Crystal  System  Method  Remark  Initial-state O 1s core-level binding energy shift relative to the O average in the defect-free film [eV]  Defect-induced initial-state shift in the O 1s binding energy of the same atom [eV]
amorphous InGaZnO4  O atom (bonded to 2 In and 1 Ga; to 3 In and 1 Ga without the defect; 3.90 Å from the defect) at interstitial H (charge +1; as a hydroxyl; nearest metals Ga at 2.4 Å, Ga at 2.5 Å, In at 2.5 Å, In at 2.6 Å and Zn at 3.3 Å)  r2SCAN  not checked against measurements; a learned potential made the glass; without the cell's charged background, about 0.2 eV higher per unit of positive charge; with the core hole its sign may differ  0.46  0.00